Q: What does r2SCAN give for BaAg2PtSi (space group I4mm, tetragonal)?
A: The average DOS within approximately ±0.2 eV of the Fermi level is 0.519 states/eV per atom, the isotropically averaged Drude plasma energy is 3.892 eV, the free-carrier plasma energy in the ab plane is 4.018 eV, the bare c-axis plasma frequency ωp,c is 3.629 eV, the (ρλ)_avg over directions is 17.07 10⁻¹⁶ Ω m² and the ρ0λ within the basal plane is 15.88 10⁻¹⁶ Ω m².

Task: estimate the PBEsol result for LaC8 (space group P6/mmm).
Answer: mean atomic volume 11.1 Å3/atom

Task: estimate the HSE06 result for ZrNi4Sn (space group F-43m, cubic).
Answer: enthalpy of formation -0.33 eV per atom

Task: estimate the PET-OMat-S (machine-learned potential) result for Ta2WMoC4 (space group Amm2, orthorhombic).
Answer: mean atomic volume 11.0 Å3/atom

Q: What does PBEsol give for TiW2N3 (space group Cm, monoclinic)?
A: The EPC constant λ is 0.419 and the electronic MFP λe (T = 300 K) is 6.626 nm.

Task: estimate the PBEsol result for B2 RuAl (space group Pm-3m).
Answer: average DOS within approximately ±0.2 eV of the Fermi level 0.780 states/eV per atom and mean Fermi velocity ⟨vF⟩ 5.663 10⁵ m/s

Task: estimate the PBEsol+DMFT result for ZrVB4 (space group P6/mmm, hexagonal) (2 + 2 superlattice).
Answer: largest long-lived d-shell local moment in the paramagnetic state 0.094 μB, largest equal-time local magnetic moment of any d shell 1.772 μB and quasiparticle mass enhancement 1.146

Task: estimate the PBEsol result for BaC2 (space group C2/m, monoclinic) (on the lattice of CaC2) (remark: doubtful: a control may not isolate what it is meant to, or may not be quite as described).
Answer: lowest optical phonon frequency at Γ (imaginary shown as negative) 50.21 cm⁻¹ and direction-averaged optical dielectric constant 6.386

Task: estimate the PBEsol result for LaSbO3 (space group R3m).
Answer: enthalpy of formation -2.37 eV per atom

Task: estimate the HSE06 result for L10 VPt.
Answer: average DOS within approximately ±0.4 eV of the Fermi level 0.471 states/eV per atom

Task: estimate the PBEsol+SOC result for TiAu2 (space group I4/mmm, tetragonal) (+2.4% uniaxial strain along [100]).
Answer: theoretical band gap 0.00 eV

Task: estimate the r2SCAN result for VMn2 (space group C2/m, monoclinic) (remark: doubtful; without LO-TO splitting).
Answer: highest Γ-point phonon frequency 293 cm⁻¹

Task: estimate the r2SCAN result for ZrTiSi (space group I4/mmm, tetragonal) (+1.2% biaxial strain in the (001) plane).
Answer: ε⊥ (normal to the (001) plane) -0.626 %

Q: What does r2SCAN give for KNa2AuSe2 (space group Pnnm)?
A: The incompressibility is 22 GPa.

Task: estimate the r2SCAN result for Cu2ZrAs2 (space group P-3m1, trigonal).
Answer: average DOS within approximately ±0.2 eV of the Fermi level 0.141 states/eV per atom

Task: estimate the PBEsol result for Cd3PBrI2 (space group Pm, monoclinic) (+1.5% uniaxial strain along [010], other dimensions held).
Answer: elastic strain energy 1.041 meV/atom and uniaxial stress σ (positive in tension) 0.646 GPa

Q: What does r2SCAN+SOC give for In2LuAlSe2S4 (space group P1, triclinic)?
A: The enthalpy of formation is -1.17 eV per atom.

Q: What does LDA give for Ga2Al2PN3 (space group R3m)?
A: The mean atomic volume is 12.5 Å3/atom.

Task: estimate the r2SCAN result for CsRbSn2O3 (space group R-3m, rhombohedral) (at 1.5 GPa) (remark: doubtful).
Answer: direction-averaged optical dielectric constant 4.548

Q: What does PBEsol give for TaTiCN (space group Pmn21, orthorhombic)?
A: The mean atomic volume is 10.2 Å3/atom.

Task: estimate the PBEsol result for Rb2Cd2F4BrCl (space group I4mm, tetragonal) (at 1 GPa).
Answer: lowest optical phonon frequency at Γ (imaginary shown as negative) 56.57 cm⁻¹, direction-averaged optical dielectric constant 2.671, directionally averaged long-wavelength refractive index 1.634 and birefringence (ne − no) 0.061

Task: estimate the DD-r2SCANH result for Cd2Ge2AsP3 (space group C2, monoclinic) (+2% uniaxial strain along [100], other dimensions held).
Answer: theoretical band gap 1.19 eV

Q: What does r2SCAN+SOC give for AlZr2Sn (space group I4/mmm, tetragonal)?
A: The mean atomic volume is 20.6 Å3/atom.

Task: estimate the r2SCAN result for Sr2CdH6 (space group Fm-3m, cubic).
Answer: static εr 27.6

Task: estimate the r2SCAN+SOC result for NbRu7 (space group Cmm2, orthorhombic).
Answer: mean atomic volume 14.0 Å3/atom

Task: estimate the r2SCAN+D3(BJ) result for Zr3MoW2Si3 (space group Amm2, orthorhombic).
Answer: mean atomic volume 16.5 Å3/atom

Task: estimate the GW (G0W0 from r2SCAN) result for Mg2Cd2HgTe5 (space group R3m) (-1.2% biaxial strain in the (0001) plane).
Answer: theoretical band gap 1.46 eV

Task: estimate the HSE06 result for In2Ga3P4Sb (space group R3m, rhombohedral) (+1.6% biaxial strain in the (0001) plane, other dimensions held).
Answer: theoretical band gap 0.30 eV

Q: What does r2SCAN+D3(BJ)-ATM give for WPd3 (space group I4/mmm, tetragonal)?
A: The mean atomic volume is 14.7 Å3/atom.

Task: estimate the PET-MAD-S 1.6 (machine-learned potential) result for TaNbPd2 (space group P4mm, tetragonal) (on the lattice of TaVPd2) (remark: without LO-TO splitting).
Answer: highest Γ-point phonon frequency 249 cm⁻¹

Q: What does HSE06 give for BaSrMgTe3 (space group Cmcm, orthorhombic) (on the lattice of BaCaMgTe3)?
A: The theoretical band gap is 2.17 eV.

Q: What does LDA give for beta-InSe?
A: The lowest optical phonon frequency at Γ (imaginary shown as negative) is 15.50 cm⁻¹.